Relaxed structures from a DFT study of interstitial C at the Si core of the basal 90° Shockley partial in SiC (P63mc)

They can include metastable forms and reference structures, such as a clean host or a free molecule. Learned potentials proposed many of the starting structures, and made any amorphous part.

The defect in the dipole's cell (C449Si448, charge +2), relaxed in r2SCAN:
897
Lattice="19.5304 -20.1947 -1.4829 17.7455 20.1947 1.5496 0 0 12.3107" pbc="T T T"
C 7.011 -2.979 -0.085
Si 5.333 -2.254 -0.102
C 19.103 -17.969 -0.021
Si 20.905 -17.345 -0.027
C 20.986 -15.451 -0.005
C 15.694 -15.42 0.001
Si 17.471 -14.797 0.003
Si 22.779 -14.828 -0.002
C 17.503 -12.906 0.018
C 22.817 -12.922 0.022
Si 15.742 -12.271 0.021
Si 21.045 -12.287 0.022
Si 26.391 -12.319 0.043
C 10.431 -10.415 0.024
C 15.738 -10.394 0.036
C 21.054 -10.391 0.038
C 26.4 -10.398 0.048
Si 13.966 -9.775 0.035
Si 19.274 -9.76 0.04
Si 24.62 -9.754 0.045
C 8.649 -7.952 0.003
C 13.943 -7.898 0.05
C 29.975 -7.828 0.05
Si 10.421 -7.354 0.036
C 31.81 -5.313 0.031
Si 6.935 -4.852 -0.034
Si 28.177 -4.591 0.045
C 33.723 -2.806 0.007
C 28.153 -2.596 0.033
Si 31.957 -2.149 0
C 19.252 -7.862 0.056
C 24.616 -7.832 0.056
Si 15.697 -7.257 0.058
Si 21.022 -7.233 0.058
Si 26.399 -7.189 0.058
C 10.413 -5.507 0.059
C 15.645 -5.374 0.079
C 20.971 -5.338 0.075
C 26.381 -5.256 0.067
Si 12.139 -4.817 0.081
Si 17.391 -4.727 0.081
Si 22.737 -4.699 0.077
C 12.084 -2.933 0.126
C 17.278 -2.835 0.101
C 22.627 -2.798 0.101
Si 15.479 -2.218 0.115
Si 20.787 -2.188 0.099
Si 26.207 -2.119 0.062
C 15.254 -0.333 0.142
C 20.572 -0.303 0.115
Si 18.759 0.324 0.113
Si 23.946 0.374 0.098
Si 10.319 -2.407 0.153
Si 13.425 0.279 0.191
C 9.896 -0.574 0.449
Si 26.814 0.65 1.045
C 8.309 -0.559 1.1
C 4.436 -2.876 1.449
Si 7.89 -2.391 1.44
C 2.929 -0.319 1.419
Si 4.759 0.292 1.369
C 4.939 2.183 1.433
Si 6.779 2.766 1.438
Si 18.255 -17.33 1.523
C 23.659 -15.472 1.533
C 18.333 -15.44 1.537
Si 14.84 -14.775 1.543
Si 20.116 -14.811 1.538
Si 7.767 -7.349 1.536
C 7.78 -5.495 1.519
Si 2.713 -2.214 1.455
Si 34.669 -2.186 1.541
Si 29.23 -2.066 1.541
C 34.869 -0.29 1.513
C 29.651 -0.192 1.497
Si 36.683 0.335 1.515
Si 31.44 0.395 1.517
C 31.594 2.281 1.537
C 26.464 2.395 1.537
Si 33.374 2.89 1.54
Si 28.203 3.05 1.541
C 6.821 4.675 1.493
C 12.208 9.777 1.549
Si 10.432 10.432 1.541
Si 15.778 10.407 1.549
C 15.801 12.31 1.532
C 21.101 12.282 1.533
Si 17.586 12.931 1.529
Si 22.873 12.888 1.533
Si 12.244 12.972 1.529
C 17.644 14.825 1.51
C 22.909 14.763 1.511
Si 14.099 15.486 1.51
Si 19.436 15.452 1.503
C 19.552 17.349 1.474
Si 17.81 17.996 1.48
C 14.858 -12.894 1.557
C 20.154 -12.912 1.557
C 25.49 -12.946 1.575
Si 13.097 -12.264 1.559
Si 18.388 -12.28 1.56
Si 23.715 -12.298 1.566
C 13.09 -10.402 1.57
C 18.391 -10.392 1.575
C 23.727 -10.389 1.58
Si 11.316 -9.802 1.566
Si 16.616 -9.762 1.577
Si 21.945 -9.756 1.58
Si 27.293 -9.755 1.59
C 11.303 -7.944 1.575
C 16.59 -7.873 1.594
C 21.932 -7.848 1.594
C 27.298 -7.821 1.594
Si 13.055 -7.295 1.591
Si 18.353 -7.243 1.597
Si 23.71 -7.213 1.597
Si 29.085 -7.186 1.587
C 13.019 -5.423 1.615
C 18.297 -5.354 1.616
C 23.673 -5.302 1.612
C 29.099 -5.246 1.577
Si 9.542 -4.916 1.6
Si 14.751 -4.751 1.622
Si 20.053 -4.716 1.617
Si 25.452 -4.654 1.613
Si 30.933 -4.67 1.572
C 19.936 -2.821 1.635
C 31.003 -2.764 1.552
C 25.378 -2.715 1.645
Si 18.122 -2.202 1.64
Si 23.489 -2.159 1.642
C 10.51 2.085 1.645
C 15.939 2.202 1.64
C 21.257 2.229 1.622
Si 12.303 2.769 1.641
Si 17.698 2.839 1.626
Si 22.988 2.881 1.612
C 12.238 4.672 1.599
C 17.617 4.726 1.599
C 22.929 4.757 1.592
C 28.191 4.881 1.559
Si 8.628 5.284 1.558
Si 14.02 5.331 1.596
Si 19.378 5.367 1.593
Si 24.67 5.426 1.585
Si 29.963 5.466 1.555
C 8.638 7.218 1.553
C 13.994 7.239 1.573
C 19.342 7.257 1.574
C 24.65 7.292 1.572
C 29.959 7.326 1.567
Si 12.206 7.861 1.566
Si 17.559 7.88 1.571
Si 22.872 7.894 1.571
Si 28.185 7.927 1.568
C 17.552 9.771 1.553
C 22.86 9.763 1.557
Si 21.091 10.397 1.552
Si 26.399 10.383 1.563
C 9.557 -3.087 1.663
C 14.651 -2.859 1.652
Si 12.866 -2.259 1.675
C 17.92 -0.317 1.654
C 23.244 -0.28 1.676
Si 16.102 0.31 1.671
Si 21.412 0.342 1.655
C 12.576 -0.377 1.756
Si 10.703 0.185 1.888
C 27.111 0.034 2.719
Si 7.492 0.206 2.747
C 5.618 -0.36 2.879
Si 6.935 -4.852 3.044
C 7.011 -2.979 2.992
Si 5.333 -2.254 2.976
C 32.261 -0.265 3.048
Si 2.074 0.321 2.967
Si 28.915 0.502 3.039
C 7.686 2.104 2.967
C 2.241 2.213 2.99
Si 4.058 2.825 2.98
Si 5.932 5.33 3.034
C 20.289 14.807 3.046
Si 22.071 15.422 3.041
Si 16.78 15.465 3.046
C 16.891 17.364 3.023
C 19.107 -17.969 3.058
Si 20.907 -17.345 3.052
C 20.987 -15.451 3.073
C 15.694 -15.423 3.078
Si 17.47 -14.798 3.079
Si 22.78 -14.828 3.076
C 17.502 -12.906 3.095
C 22.817 -12.921 3.1
Si 15.741 -12.272 3.098
Si 21.045 -12.286 3.099
Si 26.391 -12.319 3.121
C 10.431 -10.414 3.102
C 15.738 -10.395 3.112
C 21.055 -10.389 3.115
C 26.401 -10.398 3.126
Si 13.966 -9.774 3.112
Si 19.275 -9.759 3.117
Si 24.621 -9.753 3.122
C 8.649 -7.952 3.08
C 13.943 -7.898 3.128
C 19.254 -7.862 3.133
C 24.619 -7.829 3.134
C 29.976 -7.829 3.129
Si 10.421 -7.354 3.114
Si 15.697 -7.257 3.135
Si 21.024 -7.232 3.136
Si 26.403 -7.19 3.135
C 10.412 -5.507 3.137
C 26.395 -5.252 3.145
C 31.816 -5.321 3.113
Si 28.209 -4.617 3.123
C 33.74 -2.815 3.088
C 28.223 -2.644 3.111
Si 31.982 -2.156 3.085
Si 34.056 0.35 3.062
C 34.213 2.24 3.074
C 23.894 2.254 3.149
C 28.993 2.366 3.081
Si 9.545 2.691 3.136
Si 25.604 2.929 3.136
Si 30.776 2.941 3.08
C 9.529 4.626 3.115
C 14.937 4.71 3.14
C 20.28 4.736 3.134
C 25.568 4.797 3.114
C 30.811 4.811 3.091
Si 11.321 5.295 3.128
Si 16.709 5.354 3.134
Si 22.032 5.382 3.128
Si 27.31 5.473 3.102
C 11.312 7.219 3.107
C 16.673 7.252 3.113
C 22 7.264 3.111
C 27.298 7.326 3.105
Si 9.532 7.861 3.092
Si 14.885 7.872 3.109
Si 20.221 7.884 3.109
Si 25.524 7.916 3.107
C 9.539 9.787 3.081
C 14.884 9.772 3.091
C 20.21 9.766 3.093
C 25.513 9.772 3.101
Si 13.107 10.414 3.085
Si 18.44 10.404 3.089
Si 23.739 10.387 3.094
C 13.127 12.329 3.07
C 18.459 12.299 3.07
C 23.74 12.258 3.077
Si 14.922 12.943 3.067
Si 20.236 12.918 3.068
C 14.975 14.842 3.05
C 15.645 -5.374 3.157
C 20.973 -5.337 3.152
Si 12.138 -4.817 3.158
Si 17.391 -4.728 3.158
Si 22.739 -4.694 3.155
C 12.083 -2.933 3.204
C 17.277 -2.836 3.177
C 22.63 -2.797 3.174
Si 10.319 -2.407 3.231
Si 15.478 -2.219 3.192
Si 20.791 -2.19 3.173
Si 26.337 -2.191 3.174
C 15.254 -0.334 3.218
C 20.587 -0.306 3.188
Si 18.767 0.324 3.187
Si 24.089 0.382 3.207
C 13.246 2.171 3.192
C 18.61 2.215 3.166
Si 15.018 2.819 3.173
Si 20.357 2.854 3.158
Si 13.424 0.279 3.268
C 9.896 -0.574 3.527
C 25.999 -0.151 3.524
C 8.308 -0.559 4.177
Si 4.759 0.292 4.447
C 4.436 -2.876 4.527
Si 7.89 -2.391 4.518
Si 2.712 -2.214 4.534
C 2.927 -0.318 4.498
C 29.681 -0.215 4.538
C 4.938 2.183 4.511
Si 6.779 2.766 4.516
C 18.003 19.892 4.536
Si 18.254 -17.33 4.6
C 23.659 -15.472 4.611
C 18.332 -15.44 4.615
Si 14.842 -14.769 4.619
Si 20.116 -14.811 4.615
C 14.861 -12.891 4.634
C 20.154 -12.912 4.634
Si 13.097 -12.265 4.635
Si 18.387 -12.281 4.637
Si 23.715 -12.298 4.644
C 13.09 -10.403 4.647
Si 11.315 -9.802 4.644
Si 7.767 -7.348 4.613
C 7.78 -5.495 4.597
C 31.016 -2.771 4.635
Si 34.677 -2.188 4.623
Si 29.243 -2.076 4.639
C 34.887 -0.292 4.603
Si 36.691 0.334 4.599
Si 31.461 0.385 4.584
C 31.596 2.274 4.611
Si 33.375 2.887 4.614
Si 28.177 3.028 4.637
C 6.821 4.675 4.571
C 28.185 4.868 4.633
Si 8.628 5.284 4.636
Si 29.956 5.458 4.634
C 8.638 7.218 4.63
C 24.649 7.292 4.643
C 29.957 7.322 4.644
Si 12.206 7.861 4.644
Si 17.559 7.88 4.648
Si 22.872 7.894 4.646
Si 28.184 7.928 4.644
C 12.209 9.777 4.627
C 17.552 9.771 4.631
C 22.86 9.763 4.634
Si 10.433 10.431 4.62
Si 15.778 10.406 4.627
Si 21.09 10.397 4.629
Si 26.399 10.383 4.64
C 15.801 12.31 4.609
C 21.101 12.282 4.61
Si 17.586 12.931 4.606
Si 22.872 12.888 4.611
Si 12.247 12.967 4.609
C 17.644 14.824 4.587
C 22.908 14.763 4.589
Si 14.106 15.48 4.59
Si 19.436 15.452 4.581
C 19.553 17.349 4.552
Si 17.811 17.995 4.557
C 25.49 -12.946 4.653
C 18.391 -10.392 4.652
C 23.728 -10.389 4.657
Si 16.616 -9.763 4.654
Si 21.945 -9.756 4.658
Si 27.294 -9.755 4.668
C 11.303 -7.944 4.653
C 16.59 -7.874 4.671
C 21.933 -7.847 4.672
C 27.299 -7.822 4.672
Si 13.054 -7.295 4.668
Si 18.353 -7.243 4.675
Si 23.711 -7.214 4.675
Si 29.086 -7.187 4.671
C 13.019 -5.423 4.693
C 18.297 -5.355 4.692
C 23.675 -5.302 4.688
C 29.103 -5.248 4.667
Si 9.542 -4.916 4.677
Si 14.751 -4.751 4.7
Si 20.053 -4.716 4.694
Si 25.456 -4.657 4.691
Si 30.939 -4.674 4.654
C 9.557 -3.087 4.741
C 14.651 -2.859 4.729
C 19.936 -2.822 4.708
C 25.381 -2.716 4.713
Si 18.121 -2.203 4.715
Si 23.494 -2.155 4.709
C 17.92 -0.317 4.725
C 23.271 -0.276 4.737
Si 16.102 0.31 4.745
Si 21.432 0.341 4.719
C 10.51 2.085 4.722
C 15.94 2.202 4.715
C 21.262 2.228 4.695
C 26.445 2.373 4.714
Si 12.303 2.769 4.719
Si 17.699 2.839 4.701
Si 22.995 2.876 4.695
C 12.238 4.672 4.676
C 17.617 4.726 4.675
C 22.931 4.754 4.665
Si 14.02 5.331 4.673
Si 19.379 5.367 4.669
Si 24.672 5.424 4.652
C 13.994 7.239 4.651
C 19.342 7.257 4.65
Si 12.865 -2.259 4.752
C 12.576 -0.377 4.834
Si 10.703 0.185 4.966
Si 26.665 0.563 5.127
Si 7.492 0.206 5.825
C 5.618 -0.36 5.957
Si 2.074 0.321 6.049
Si 28.875 0.557 6.002
C 7.686 2.104 6.045
C 19.103 -17.97 6.137
Si 20.905 -17.345 6.13
Si 6.935 -4.852 6.121
C 7.011 -2.979 6.07
Si 5.333 -2.254 6.053
C 32.257 -0.267 6.127
Si 34.052 0.35 6.141
C 2.242 2.213 6.069
Si 4.058 2.825 6.059
Si 5.932 5.33 6.112
C 18.458 12.299 6.148
Si 14.923 12.941 6.147
Si 20.235 12.919 6.145
C 14.977 14.839 6.131
C 20.289 14.807 6.124
Si 22.071 15.422 6.119
Si 16.782 15.463 6.125
C 16.897 17.362 6.103
C 20.986 -15.451 6.15
C 15.693 -15.422 6.155
Si 17.47 -14.798 6.156
Si 22.78 -14.828 6.154
C 17.502 -12.906 6.173
C 22.817 -12.922 6.177
Si 15.741 -12.271 6.175
Si 21.045 -12.287 6.176
Si 26.391 -12.319 6.199
C 10.43 -10.414 6.18
C 15.738 -10.394 6.19
C 21.054 -10.39 6.192
C 26.401 -10.399 6.203
Si 13.966 -9.775 6.19
Si 19.274 -9.76 6.194
Si 24.621 -9.754 6.2
C 8.649 -7.951 6.158
C 13.942 -7.899 6.205
C 19.252 -7.863 6.21
C 24.618 -7.832 6.211
C 29.976 -7.831 6.21
Si 10.421 -7.354 6.191
Si 15.697 -7.257 6.212
Si 21.023 -7.234 6.214
Si 26.401 -7.19 6.212
C 10.412 -5.507 6.215
C 15.645 -5.374 6.234
C 20.971 -5.339 6.228
C 26.387 -5.257 6.222
C 31.817 -5.322 6.195
Si 12.139 -4.817 6.236
Si 17.391 -4.728 6.235
Si 22.737 -4.698 6.231
Si 28.185 -4.59 6.2
C 22.628 -2.8 6.241
C 33.741 -2.815 6.167
C 28.176 -2.604 6.182
Si 20.79 -2.19 6.245
Si 31.982 -2.157 6.166
C 20.582 -0.305 6.25
C 18.608 2.215 6.24
C 34.212 2.24 6.15
C 23.869 2.259 6.244
C 29.026 2.404 6.154
Si 9.545 2.691 6.214
Si 15.017 2.819 6.25
Si 20.355 2.854 6.231
Si 25.563 2.987 6.232
Si 30.786 2.956 6.153
C 9.529 4.626 6.193
C 14.937 4.71 6.217
C 20.28 4.737 6.21
C 25.549 4.836 6.2
C 30.819 4.822 6.167
Si 11.321 5.295 6.206
Si 16.709 5.354 6.21
Si 22.031 5.384 6.202
Si 27.305 5.476 6.175
C 11.313 7.219 6.185
C 16.673 7.252 6.19
C 22 7.265 6.187
C 27.298 7.329 6.181
Si 9.533 7.861 6.17
Si 14.886 7.872 6.187
Si 20.221 7.885 6.186
Si 25.522 7.915 6.183
C 9.539 9.786 6.159
C 14.884 9.772 6.169
C 20.21 9.767 6.171
C 25.512 9.771 6.178
Si 13.107 10.413 6.164
Si 18.439 10.404 6.167
Si 23.739 10.388 6.171
C 13.128 12.327 6.15
C 23.74 12.258 6.154
C 12.084 -2.933 6.282
C 17.277 -2.835 6.253
Si 10.319 -2.407 6.308
Si 15.478 -2.218 6.268
Si 26.237 -2.083 6.286
C 15.253 -0.334 6.293
Si 13.424 0.279 6.344
Si 18.764 0.324 6.256
Si 24.036 0.372 6.32
C 13.246 2.171 6.269
C 25.815 -0.237 6.496
C 9.896 -0.574 6.605
C 8.309 -0.559 7.255
Si 4.76 0.292 7.525
C 4.436 -2.876 7.605
Si 7.89 -2.391 7.596
Si 2.714 -2.214 7.612
C 2.929 -0.319 7.577
C 29.629 -0.2 7.56
Si 31.419 0.391 7.64
C 4.939 2.183 7.588
Si 6.779 2.766 7.594
C 6.822 4.675 7.649
C 19.553 17.349 7.631
Si 17.811 17.995 7.638
C 18.003 19.892 7.621
Si 18.25 -17.331 7.678
C 23.658 -15.472 7.689
C 18.33 -15.441 7.692
Si 14.841 -14.769 7.695
Si 20.115 -14.812 7.693
C 14.86 -12.891 7.712
C 20.153 -12.913 7.712
C 25.49 -12.947 7.73
Si 13.096 -12.265 7.712
Si 18.387 -12.281 7.714
Si 23.714 -12.299 7.721
C 13.09 -10.403 7.725
C 18.39 -10.393 7.73
C 23.726 -10.391 7.735
Si 11.315 -9.802 7.721
Si 16.616 -9.762 7.732
Si 21.943 -9.759 7.735
Si 27.293 -9.755 7.745
C 11.303 -7.944 7.731
C 16.589 -7.873 7.748
C 21.928 -7.853 7.75
C 27.297 -7.823 7.749
Si 7.767 -7.348 7.691
Si 13.055 -7.295 7.746
Si 29.082 -7.181 7.746
C 7.78 -5.495 7.675
C 29.093 -5.24 7.738
Si 30.927 -4.667 7.729
C 30.996 -2.762 7.708
Si 34.668 -2.186 7.703
Si 29.212 -2.062 7.693
C 34.867 -0.291 7.69
Si 36.682 0.334 7.681
C 31.595 2.277 7.683
Si 33.372 2.887 7.689
Si 28.174 3.04 7.695
C 22.922 4.762 7.747
C 28.183 4.877 7.706
Si 8.628 5.284 7.714
Si 19.377 5.368 7.745
Si 24.661 5.439 7.735
Si 29.956 5.462 7.706
C 8.638 7.218 7.708
C 13.994 7.239 7.729
C 19.342 7.258 7.728
C 24.646 7.302 7.726
C 29.957 7.325 7.721
Si 12.206 7.861 7.722
Si 17.559 7.88 7.726
Si 22.869 7.898 7.724
Si 28.184 7.928 7.721
C 12.209 9.777 7.705
C 17.552 9.771 7.709
C 22.858 9.766 7.712
Si 10.433 10.431 7.699
Si 15.778 10.407 7.705
Si 21.089 10.398 7.707
Si 26.398 10.383 7.717
C 15.801 12.31 7.689
C 21.1 12.283 7.688
Si 17.586 12.931 7.685
Si 22.872 12.888 7.688
Si 12.247 12.967 7.689
C 17.644 14.824 7.667
C 22.908 14.763 7.666
Si 14.106 15.48 7.669
Si 19.436 15.452 7.659
Si 18.352 -7.243 7.752
Si 23.704 -7.22 7.753
C 13.02 -5.423 7.771
C 18.296 -5.355 7.77
C 23.662 -5.318 7.765
Si 9.542 -4.916 7.755
Si 14.752 -4.751 7.777
Si 20.051 -4.717 7.77
Si 25.438 -4.669 7.768
C 9.557 -3.087 7.819
C 14.652 -2.859 7.807
C 19.934 -2.822 7.782
C 25.339 -2.771 7.788
Si 12.866 -2.259 7.83
Si 18.12 -2.201 7.79
Si 23.472 -2.17 7.79
C 17.916 -0.316 7.798
C 23.179 -0.289 7.817
Si 16.1 0.31 7.82
Si 21.385 0.339 7.8
C 10.511 2.085 7.8
C 15.938 2.202 7.792
C 21.244 2.229 7.777
C 26.434 2.398 7.764
Si 12.303 2.769 7.796
Si 17.697 2.839 7.777
Si 22.974 2.885 7.769
C 12.238 4.672 7.754
C 17.616 4.726 7.752
Si 14.021 5.331 7.751
C 12.577 -0.377 7.911
Si 10.704 0.186 8.043
Si 26.61 0.557 7.996
Si 7.492 0.206 8.903
C 5.619 -0.36 9.034
Si 28.79 0.569 9.008
C 7.011 -2.979 9.148
Si 5.333 -2.254 9.131
Si 2.074 0.321 9.126
C 7.686 2.104 9.123
C 2.241 2.213 9.146
Si 4.058 2.825 9.136
C 19.101 -17.969 9.213
Si 20.904 -17.345 9.207
C 20.985 -15.451 9.228
C 15.691 -15.421 9.232
Si 17.469 -14.798 9.233
Si 22.779 -14.829 9.231
C 8.649 -7.951 9.236
Si 6.935 -4.852 9.199
C 33.721 -2.805 9.246
C 28.15 -2.607 9.249
Si 31.952 -2.151 9.242
C 32.182 -0.257 9.213
Si 34.019 0.355 9.224
C 34.203 2.241 9.228
C 29.016 2.401 9.211
Si 30.778 2.956 9.218
C 30.816 4.822 9.241
Si 5.932 5.33 9.189
Si 9.533 7.861 9.248
C 9.539 9.786 9.237
C 14.884 9.772 9.247
C 20.209 9.768 9.249
Si 13.107 10.414 9.243
Si 18.439 10.404 9.245
Si 23.738 10.389 9.249
C 13.128 12.329 9.231
C 18.458 12.3 9.227
C 23.74 12.259 9.232
Si 14.922 12.943 9.226
Si 20.235 12.919 9.223
C 14.975 14.842 9.212
C 20.289 14.807 9.202
Si 22.071 15.422 9.197
Si 16.78 15.465 9.204
C 16.892 17.364 9.183
C 17.502 -12.906 9.25
C 22.816 -12.922 9.255
Si 15.743 -12.269 9.252
Si 21.044 -12.288 9.255
Si 26.391 -12.319 9.276
C 10.43 -10.414 9.257
C 15.739 -10.393 9.267
C 21.053 -10.392 9.271
C 26.4 -10.398 9.281
Si 13.966 -9.774 9.267
Si 19.273 -9.761 9.272
Si 24.62 -9.755 9.277
C 13.943 -7.898 9.283
C 19.25 -7.864 9.288
C 24.615 -7.835 9.289
C 29.973 -7.826 9.286
Si 10.421 -7.354 9.269
Si 15.697 -7.257 9.29
Si 21.02 -7.236 9.291
Si 26.398 -7.193 9.29
C 10.413 -5.507 9.292
C 15.646 -5.374 9.312
C 20.965 -5.342 9.306
C 26.381 -5.27 9.297
C 31.808 -5.312 9.273
Si 12.139 -4.817 9.314
Si 17.392 -4.727 9.313
Si 22.73 -4.705 9.308
Si 28.174 -4.592 9.272
C 17.279 -2.834 9.332
C 22.609 -2.808 9.323
Si 15.48 -2.218 9.346
Si 20.778 -2.19 9.325
Si 26.205 -2.123 9.321
C 20.546 -0.306 9.332
Si 18.748 0.324 9.336
C 13.246 2.171 9.347
C 18.599 2.216 9.32
C 23.863 2.263 9.313
Si 9.545 2.691 9.292
Si 15.018 2.818 9.328
Si 20.344 2.857 9.31
Si 25.562 2.987 9.275
C 9.529 4.625 9.271
C 14.937 4.71 9.295
C 20.274 4.739 9.289
C 25.548 4.834 9.279
Si 11.321 5.295 9.284
Si 16.709 5.354 9.288
Si 22.024 5.389 9.281
Si 27.306 5.474 9.252
C 11.312 7.219 9.262
C 16.674 7.252 9.268
C 21.997 7.269 9.266
C 27.298 7.328 9.26
Si 14.886 7.872 9.265
Si 20.218 7.887 9.264
Si 25.522 7.92 9.262
C 25.513 9.775 9.257
C 12.084 -2.933 9.36
Si 10.32 -2.407 9.386
C 15.256 -0.333 9.372
C 25.763 -0.261 9.398
Si 13.425 0.279 9.423
Si 23.959 0.373 9.356
C 9.897 -0.574 9.682
C 8.309 -0.559 10.333
Si 4.76 0.292 10.602
C 4.436 -2.876 10.682
Si 7.89 -2.391 10.673
Si 2.714 -2.214 10.689
C 2.93 -0.319 10.653
C 29.404 -0.16 10.679
Si 31.353 0.42 10.731
C 4.939 2.183 10.666
Si 6.779 2.766 10.671
C 6.821 4.675 10.726
C 17.644 14.825 10.745
C 22.909 14.763 10.744
Si 14.098 15.486 10.747
Si 19.436 15.452 10.737
C 19.552 17.349 10.709
Si 17.811 17.996 10.715
C 18.003 19.892 10.697
Si 18.249 -17.33 10.755
C 23.658 -15.472 10.766
C 18.329 -15.44 10.77
Si 14.848 -14.762 10.775
Si 20.114 -14.812 10.771
C 14.863 -12.886 10.789
C 20.153 -12.913 10.79
C 25.49 -12.947 10.808
Si 13.098 -12.265 10.79
Si 18.387 -12.281 10.792
Si 23.714 -12.299 10.799
C 13.09 -10.403 10.802
C 18.39 -10.393 10.808
C 23.726 -10.391 10.813
Si 11.316 -9.802 10.799
Si 16.616 -9.762 10.81
Si 21.942 -9.759 10.813
Si 27.293 -9.755 10.824
C 11.303 -7.944 10.808
C 16.589 -7.874 10.827
C 21.927 -7.854 10.827
C 27.296 -7.822 10.828
Si 7.768 -7.348 10.769
Si 13.055 -7.295 10.824
Si 18.352 -7.243 10.83
Si 23.703 -7.221 10.829
Si 29.08 -7.179 10.823
C 7.78 -5.495 10.752
C 13.02 -5.423 10.848
C 18.296 -5.354 10.849
C 23.659 -5.319 10.843
C 29.086 -5.234 10.816
Si 9.542 -4.916 10.832
Si 25.436 -4.673 10.838
Si 30.915 -4.655 10.806
C 30.963 -2.737 10.786
Si 34.665 -2.184 10.776
Si 29.156 -2.057 10.775
C 34.865 -0.29 10.755
Si 36.681 0.335 10.753
C 31.581 2.289 10.76
C 26.449 2.356 10.821
Si 22.967 2.89 10.841
Si 33.368 2.889 10.766
Si 28.204 3.019 10.768
C 12.238 4.672 10.832
C 17.616 4.726 10.832
C 22.919 4.765 10.822
C 28.181 4.859 10.785
Si 8.628 5.284 10.792
Si 14.021 5.331 10.829
Si 19.376 5.368 10.826
Si 24.656 5.446 10.808
Si 29.958 5.458 10.785
C 8.638 7.218 10.786
C 13.994 7.239 10.806
C 19.342 7.258 10.807
C 24.644 7.305 10.802
C 29.956 7.322 10.799
Si 12.205 7.862 10.799
Si 17.559 7.881 10.804
Si 22.867 7.9 10.803
Si 28.184 7.928 10.799
C 12.208 9.777 10.783
C 17.552 9.771 10.787
C 22.857 9.767 10.79
Si 10.432 10.433 10.776
Si 15.778 10.407 10.783
Si 21.089 10.399 10.785
Si 26.399 10.383 10.796
C 15.801 12.31 10.767
C 21.101 12.283 10.766
Si 17.586 12.932 10.763
Si 22.872 12.888 10.766
Si 12.243 12.973 10.767
Si 14.752 -4.751 10.855
Si 20.052 -4.716 10.85
C 9.558 -3.087 10.896
C 14.653 -2.858 10.884
C 19.935 -2.821 10.868
C 25.332 -2.777 10.854
Si 12.867 -2.259 10.908
Si 18.121 -2.201 10.873
Si 23.461 -2.169 10.861
C 17.917 -0.315 10.886
C 23.147 -0.286 10.879
Si 16.1 0.31 10.903
Si 21.367 0.338 10.869
Si 26.355 0.545 10.872
C 10.511 2.085 10.878
C 15.937 2.202 10.872
C 21.239 2.23 10.851
Si 12.304 2.769 10.874
Si 17.696 2.839 10.858
C 12.578 -0.377 10.989
Si 10.704 0.186 11.121
Si 7.492 0.206 11.98
C 5.619 -0.36 12.112
Si 2.074 0.321 12.201
C 7.686 2.104 12.2
C 2.241 2.213 12.223
Si 4.058 2.825 12.213
C 25.686 -0.281 12.328
C 32.191 -0.255 12.264
Si 34.023 0.356 12.285
Si 28.873 0.612 12.311
C 34.201 2.242 12.304
C 29.054 2.442 12.307
Si 30.803 2.978 12.309
C 9.529 4.625 12.348
C 25.55 4.84 12.339
C 30.827 4.836 12.324
Si 5.932 5.33 12.267
Si 27.311 5.473 12.329
C 11.312 7.219 12.34
C 16.673 7.252 12.346
C 21.999 7.267 12.345
C 27.3 7.326 12.337
Si 9.532 7.861 12.325
Si 14.885 7.872 12.342
Si 20.22 7.886 12.343
Si 25.523 7.915 12.341
C 9.538 9.786 12.314
C 14.884 9.772 12.324
C 20.209 9.767 12.326
C 25.513 9.772 12.335
Si 13.107 10.414 12.319
Si 18.439 10.404 12.322
Si 23.739 10.388 12.327
C 13.128 12.329 12.305
C 18.459 12.299 12.304
C 23.741 12.258 12.31
Si 14.922 12.944 12.302
Si 20.236 12.919 12.301
C 14.974 14.844 12.286
C 20.29 14.807 12.28
Si 22.071 15.422 12.275
Si 16.779 15.466 12.28
C 16.889 17.365 12.258
C 13.246 2.171 12.426
C 18.605 2.215 12.401
C 23.864 2.264 12.376
Si 9.545 2.691 12.369
Si 15.017 2.819 12.407
Si 20.35 2.855 12.391
Si 25.556 3.003 12.353
C 14.937 4.71 12.373
C 20.278 4.737 12.369
Si 11.321 5.295 12.361
Si 16.708 5.354 12.367
Si 22.028 5.386 12.362
C 18.003 19.892 13.77
